Computed values

crystal; case; method; remark; energy change from the stoichiometric interface (relative to O2 and N2 at 0 K, uncorrected) [eV per O replaced]
metal-ferroelectric-metal stack of (111)-oriented Pca2_1 Hf₀.₅Zr₀.₅O₂ and Pt(111) electrodes at zero bias; 6 cation planes thick, ordered alloy, fcc Pt strained to fit the film, abrupt single-domain model, polarization counted from cubic fluorite, with 1/2 O removed and 1/2 N added for each outermost cation at its top interface, polarized away from the top interface; LDA on r²SCAN+rVV10 geometries; "not checked against measurements; an energy is sensitive to the k-mesh; an electrode reconstructed in the reference capacitor; includes any change in the interface's reconstruction"; 2.90